First-principles data

CaZr4(PO4)6 (space group R-3) was studied in r²SCAN, where its largest principal value of the r2SCAN BTE lattice thermal conductivity tensor at 300 K equals 1.40 W/m·K.

AlSbO4 (space group Cmmm) (temperature: 300) was studied in r²SCAN, where its largest principal value of the r2SCAN BTE lattice thermal conductivity tensor at 300 K equals 58.74 W/m·K, its average lattice thermal conductivity κ_L at 300 K without isotope scattering (Boltzmann transport equation, r2SCAN) equals 45.42 W/m·K, its r2SCAN BTE 4ph share of heat-carrying phonon scattering at T = 300 K equals 2.4 %, its Λ_50 at 300 K (phonon BTE, r2SCAN) equals 72.7 nm, its a-axis lattice thermal conductivity at 300 K (r2SCAN, phonon BTE) equals 47.59 W/m·K and its lattice thermal conductivity along the b axis at 300 K (BTE, r2SCAN) equals 28.49 W/m·K.

Within r²SCAN, HfNb3O6 (space group R-3) (temperature: 300, grain: 50) is found to have a largest principal value of the r2SCAN BTE lattice thermal conductivity tensor at 300 K of 14.72 W/m·K, an average lattice thermal conductivity κ_L at 300 K without isotope scattering (Boltzmann transport equation, r2SCAN) of 13.38 W/m·K, a r2SCAN BTE 4ph share of heat-carrying phonon scattering at T = 300 K of 2.3 %, a Λ_50 at 300 K (phonon BTE, r2SCAN) of 138.8 nm, an a-axis lattice thermal conductivity at 300 K (r2SCAN, phonon BTE) of 12.68 W/m·K and a lattice thermal conductivity along the b axis at 300 K (BTE, r2SCAN) of 12.68 W/m·K.

BaMg3Al2Si2O10F2 (space group C2) (temperature: 300) was studied in r²SCAN, where its largest principal value of the r2SCAN BTE lattice thermal conductivity tensor at 300 K equals 5.99 W/m·K, its average lattice thermal conductivity κ_L at 300 K without isotope scattering (Boltzmann transport equation, r2SCAN) equals 4.62 W/m·K, its r2SCAN BTE 4ph share of heat-carrying phonon scattering at T = 300 K equals 10.5 %, its Λ_50 at 300 K (phonon BTE, r2SCAN) equals 9.5 nm, its a-axis lattice thermal conductivity at 300 K (r2SCAN, phonon BTE) equals 5.91 W/m·K and its lattice thermal conductivity along the b axis at 300 K (BTE, r2SCAN) equals 5.99 W/m·K.

InP2N4 (space group P-62m) (temperature: 300) was studied in r²SCAN, where its largest principal value of the r2SCAN BTE lattice thermal conductivity tensor at 300 K equals 34.32 W/m·K, its average lattice thermal conductivity κ_L at 300 K without isotope scattering (Boltzmann transport equation, r2SCAN) equals 27.65 W/m·K, its r2SCAN BTE 4ph share of heat-carrying phonon scattering at T = 300 K equals 3.5 %, its Λ_50 at 300 K (phonon BTE, r2SCAN) equals 379.5 nm, its a-axis lattice thermal conductivity at 300 K (r2SCAN, phonon BTE) equals 34.32 W/m·K and its lattice thermal conductivity along the b axis at 300 K (BTE, r2SCAN) equals 34.32 W/m·K.

PdPo7O16 (space group P1) was studied in r²SCAN, where its largest principal value of the r2SCAN BTE lattice thermal conductivity tensor at 300 K equals 1.93 W/m·K.

Within r²SCAN, Cd2Se7O16 (space group P1) (temperature: 300) is found to have a largest principal value of the r2SCAN BTE lattice thermal conductivity tensor at 300 K of 0.79 W/m·K, an average lattice thermal conductivity κ_L at 300 K without isotope scattering (Boltzmann transport equation, r2SCAN) of 0.65 W/m·K, a r2SCAN BTE 4ph share of heat-carrying phonon scattering at T = 300 K of 17.6 %, a Λ_50 at 300 K (phonon BTE, r2SCAN) of 6.5 nm, an a-axis lattice thermal conductivity at 300 K (r2SCAN, phonon BTE) of 0.60 W/m·K and a lattice thermal conductivity along the b axis at 300 K (BTE, r2SCAN) of 0.78 W/m·K.

Within r2SCAN+rVV10, K2NaAl3Sn15 (space group P1) (temperature: 300) is found to have a largest principal value of the r2SCAN BTE lattice thermal conductivity tensor at 300 K of 0.68 W/m·K, an average lattice thermal conductivity κ_L at 300 K without isotope scattering (Boltzmann transport equation, r2SCAN) of 0.58 W/m·K, a r2SCAN BTE 4ph share of heat-carrying phonon scattering at T = 300 K of 30.4 %, a Λ_50 at 300 K (phonon BTE, r2SCAN) of 15.4 nm, an a-axis lattice thermal conductivity at 300 K (r2SCAN, phonon BTE) of 0.55 W/m·K and a lattice thermal conductivity along the b axis at 300 K (BTE, r2SCAN) of 0.61 W/m·K.